DFT results

PBE0-D3(BJ)/SMD//B3LYP-D4 run on reaction H2SO4 + Si(OH)3(N(SiH3)2) → Si(OH)3(OS(O)2(OH)) + SiH3(NHSiH3) in aqueous solution, pure water as a continuum only, non-dissociated solutes at 1 mol/L (remark: checked against only a few measurements) finished: ΔrG(25 °C) = -22.9 kJ/mol
ωB97M-V/SMD//B3LYP-D4 run on process H3PO4 + GeH2(OH)(GeH3) → H2O + P(O)(OH)2(OGeH2GeH3) in the aqueous phase, pure water as a continuum only, non-dissociated solutes at 1 mol/L (remark: checked against only a few measurements) finished: ΔrG(25 °C) = -15.7 kJ/mol, reaction energy (electronic, no ZPE or thermal corrections) = -34.5 kJ/mol
DLPNO-CCSD(T)/CBS//B3LYP-D4 plus ωB97M-V/SMD solvation run on the aqueous reaction Si(OH)2(OSiH3)(CH=CH2) + H3PO4 → Si(OH)2(CH=CH2)(OP(O)(OH)2) + SiH3(OH), undissociated molecules at 1 mol/L in pure water, no explicit solvent (remark: checked against only a few measurements) finished: ΔrG(25 °C) = 10.6 kJ/mol
LC-ωPBE-D3(BJ)/SMD//B3LYP-D4 run on aqueous reaction H3PO4 + Ti(NH2)3(NHTi(NH2)3) → Ti(NH2)4 + Ti(NH2)3(OP(O)(OH)2), pure water as a continuum only, non-dissociated solutes at 1 mol/L (remark: checked against only a few measurements) finished: ΔrG(25 °C) = -129.3 kJ/mol
LC-ωPBE-D3(BJ)/SMD//B3LYP-D4 run on reaction CH3COOH + Si(OH)(OSiH3)3 → Si(OH)(OSiH3)2(OC(O)(CH3)) + SiH3(OH) in aqueous solution, pure water as a continuum only, non-dissociated solutes at 1 mol/L (remark: checked against only a few measurements) finished: ΔrG(25 °C) = 29.6 kJ/mol
ωB97M-V/C-PCM//B3LYP-D4 run on process HCl + Zr(OH)3(OZrF3) → ZrF3Cl + Zr(OH)4 in the aqueous phase, pure water as a continuum only, non-dissociated solutes at 1 mol/L (remark: checked against only a few measurements) finished: ΔrG(25 °C) = 0.4 kJ/mol
ωB97M-V/C-PCM//B3LYP-D4 run on the aqueous reaction H2O + H6O10Si6 (SMILES O[Si]12O[SiH]3O[SiH]4O[SiH](O3)O[SiH](O[SiH](O4)O1)O2) → H8O11Si6 (SMILES O[SiH]1O[SiH]2O[SiH](O1)O[SiH]1O[SiH](O2)O[Si](O)(O)O1), undissociated molecules at 1 mol/L in pure water, no explicit solvent (remark: checked against only a few measurements) finished: ΔrG(25 °C) = 13.8 kJ/mol
PBE0-D3(BJ)/SMD//B3LYP-D4 run on process H2O + GeH(GeH3)2(SiH3) → GeH4 + GeH(OH)(GeH3)(SiH3) in the aqueous phase, pure water as a continuum only, non-dissociated solutes at 1 mol/L (remark: checked against only a few measurements) finished: ΔrG(25 °C) = 29.8 kJ/mol
PBE0-D3(BJ)/SMD//B3LYP-D4 run on reaction HCl + Sn(OH)3(OIn(OH)2(H2O)) → InCl(OH)2(H2O) + Sn(OH)4 in aqueous solution, pure water as a continuum only, non-dissociated solutes at 1 mol/L (remark: checked against only a few measurements) finished: ΔrG(25 °C) = -92.1 kJ/mol
PBE0-D3(BJ)/SMD//B3LYP-D4 run on aqueous reaction HOOCCOOH + Zn(OH)(OGa(OH)2(H2O))(H2O)2 → Ga(OH)2(OC(O)(C(O)(OH)))(H2O) + Zn(OH)2(H2O)2, pure water as a continuum only, non-dissociated solutes at 1 mol/L (remark: checked against only a few measurements) finished: ΔrG(25 °C) = 43.6 kJ/mol
ωB97M-V/C-PCM//B3LYP-D4 run on process Si(OCH3)(OSiH3)3 + HF → SiF(OCH3)(OSiH3)2 + SiH3(OH) in the aqueous phase, pure water as a continuum only, non-dissociated solutes at 1 mol/L (remark: checked against only a few measurements) finished: ΔrG(25 °C) = -25.3 kJ/mol
r2SCAN-D4/SMD//B3LYP-D4 run on process HBr + Ga(OH)2(PH2)(H2O) → PH3 + GaBr(OH)2(H2O) in the aqueous phase, pure water as a continuum only, non-dissociated solutes at 1 mol/L (remark: checked against only a few measurements) finished: ΔrG(25 °C) = -89.6 kJ/mol
DLPNO-CCSD(T)/CBS//B3LYP-D4 plus ωB97M-V/SMD solvation run on process H2O + SiF2(OH)(CH2SiH3) → SiH3(CH3) + SiF2(OH)2 in the aqueous phase, pure water as a continuum only, non-dissociated solutes at 1 mol/L (remark: checked against only a few measurements) finished: ΔrG(25 °C) = -90.6 kJ/mol
LC-ωPBE-D3(BJ)/SMD//B3LYP-D4 run on process H2O2 + SiH2(SiH3)2 → H2O + SiH2(SiH3)(OSiH3) in the aqueous phase, pure water as a continuum only, non-dissociated solutes at 1 mol/L (remark: checked against only a few measurements) finished: ΔrG(25 °C) = -479.0 kJ/mol
r2SCAN-D4/SMD//B3LYP-D4 run on process NH3 + SiH(SiH3)3 → Si(NH2)(SiH3)3 + H2 in the aqueous phase, pure water as a continuum only, non-dissociated solutes at 1 mol/L (remark: checked against only a few measurements) finished: ΔrG(25 °C) = -1.9 kJ/mol
ωB97M-V/SMD//B3LYP-D4 run on process H2O2 + SiH(GeH3)2(SiH3) → H2O + SiH(GeH3)(SiH3)(OGeH3) in the aqueous phase, pure water as a continuum only, non-dissociated solutes at 1 mol/L (remark: checked against only a few measurements) finished: ΔrG(25 °C) = -406.2 kJ/mol, reaction energy (electronic, no ZPE or thermal corrections) = -419.7 kJ/mol
ωB97M-V/SMD//B3LYP-D4 run on process HF + SiHF2(GeH3) → SiHF3 + GeH4 in the aqueous phase, pure water as a continuum only, non-dissociated solutes at 1 mol/L (remark: checked against only a few measurements; the continuum hydrates HF too weakly) finished: ΔrG(25 °C) = -138.0 kJ/mol, reaction energy (electronic, no ZPE or thermal corrections) = -131.9 kJ/mol
ωB97M-V/C-PCM//B3LYP-D4 run on process HCl + Ge(OH)3(NHGeH3) → GeH3(NH2) + GeCl(OH)3 in the aqueous phase, pure water as a continuum only, non-dissociated solutes at 1 mol/L (remark: checked against only a few measurements) finished: ΔrG(25 °C) = -39.0 kJ/mol
DLPNO-CCSD(T)/CBS//B3LYP-D4 plus ωB97M-V/SMD solvation run on the aqueous reaction HF + Si(NH2)3(NHSiH3) → SiH3(NH2) + SiF(NH2)3, undissociated molecules at 1 mol/L in pure water, no explicit solvent (remark: checked against only a few measurements; the continuum hydrates HF too weakly) finished: ΔrG(25 °C) = -83.0 kJ/mol
ωB97M-V/SMD//B3LYP-D4 run on process NH2OH + Ge(OH)2(SiH3)2 → Ge(OH)2(ONH2)(SiH3) + SiH4 in the aqueous phase, pure water as a continuum only, non-dissociated solutes at 1 mol/L (remark: checked against only a few measurements) finished: ΔrG(25 °C) = -34.9 kJ/mol, reaction energy (electronic, no ZPE or thermal corrections) = -29.3 kJ/mol
r2SCAN-D4/SMD//B3LYP-D4 run on the aqueous reaction HCl + [Si(OH)3(OGa(OH)3)]⁻ → Si(OH)4 + [GaCl(OH)3]⁻, undissociated molecules at 1 mol/L in pure water, no explicit solvent (remark: checked against only a few measurements) finished: ΔrG(25 °C) = -56.6 kJ/mol
PBE0-D3(BJ)/SMD//B3LYP-D4 run on reaction H3PO4 + Si(OH)3(OSiH3) → Si(OH)3(OP(O)(OH)2) + SiH3(OH) in aqueous solution, pure water as a continuum only, non-dissociated solutes at 1 mol/L (remark: checked against only a few measurements) finished: ΔrG(25 °C) = 12.0 kJ/mol
r2SCAN-D4/SMD//B3LYP-D4 run on process Si(OH)(CH3)3 + H2O → CH4 + Si(OH)2(CH3)2 in the aqueous phase, pure water as a continuum only, non-dissociated solutes at 1 mol/L (remark: checked against only a few measurements) finished: ΔrG(25 °C) = -109.3 kJ/mol
LC-ωPBE-D3(BJ)/SMD//B3LYP-D4 run on reaction HCl + Zr(OH)3(OZrF(OH)2) → ZrFCl(OH)2 + Zr(OH)4 in aqueous solution, pure water as a continuum only, non-dissociated solutes at 1 mol/L (remark: checked against only a few measurements) finished: ΔrG(25 °C) = -26.6 kJ/mol
ωB97M-V/C-PCM//B3LYP-D4 run on formation of [Si(OH)2(BH3)(SiH3)]⁻ and H2O from [SiH(OH)(BH3)(SiH3)]⁻ and H2O2 in aqueous solution, pure water as a continuum only, non-dissociated solutes at 1 mol/L (remark: checked against only a few measurements) finished: ΔrG(25 °C) = -429.0 kJ/mol
LC-ωPBE-D3(BJ)/SMD//B3LYP-D4 run on the aqueous reaction H3PO4 + Si(OH)(SiH3)3 → H2O + Si(SiH3)3(OP(O)(OH)2), undissociated molecules at 1 mol/L in pure water, no explicit solvent (remark: checked against only a few measurements) finished: ΔrG(25 °C) = -4.1 kJ/mol
r2SCAN-D4/SMD//B3LYP-D4 run on reaction H3PO4 + Si(OH)(SiH3)3 → Si(OH)(SiH3)2(OP(O)(OH)2) + SiH4 in aqueous solution, pure water as a continuum only, non-dissociated solutes at 1 mol/L (remark: checked against only a few measurements) finished: ΔrG(25 °C) = -85.7 kJ/mol
LC-ωPBE-D3(BJ)/SMD//B3LYP-D4 run on reaction H3PO4 + Si(OH)3(OHf(OH)3) → P(O)(OH)2(OHf(OH)3) + Si(OH)4 in water, pure water as a continuum only, non-dissociated solutes at 1 mol/L (remark: checked against only a few measurements) finished: ΔrG(25 °C) = -11.5 kJ/mol
LC-ωPBE-D3(BJ)/SMD//B3LYP-D4 run on process CH3C(O)OOH + GeH2(OH)(SnH3) → CH3COOH + GeH2(OH)(OSnH3) in the aqueous phase, pure water as a continuum only, non-dissociated solutes at 1 mol/L (remark: checked against only a few measurements) finished: ΔrG(25 °C) = -363.4 kJ/mol
ωB97M-V/SMD//B3LYP-D4 run on the aqueous reaction Si(OH)2(NH2)2 + H3PO4 → NH3 + Si(OH)2(NH2)(OP(O)(OH)2), undissociated molecules at 1 mol/L in pure water, no explicit solvent (remark: checked against only a few measurements) finished: ΔrG(25 °C) = -52.5 kJ/mol, reaction energy (electronic, no ZPE or thermal corrections) = -70.2 kJ/mol
DLPNO-CCSD(T)/CBS//B3LYP-D4 plus ωB97M-V/SMD solvation run on the aqueous reaction HCl + Ge(OH)3(OGe(OH)3) → GeCl(OH)3 + Ge(OH)4, undissociated molecules at 1 mol/L in pure water, no explicit solvent (remark: checked against only a few measurements) finished: ΔrG(25 °C) = -31.5 kJ/mol
DLPNO-CCSD(T)/CBS//B3LYP-D4 plus ωB97M-V/SMD solvation run on process HF + SiH3(GeH3) → GeH2F(SiH3) + H2 in the aqueous phase, pure water as a continuum only, non-dissociated solutes at 1 mol/L (remark: checked against only a few measurements; the continuum hydrates HF too weakly) finished: ΔrG(25 °C) = -17.2 kJ/mol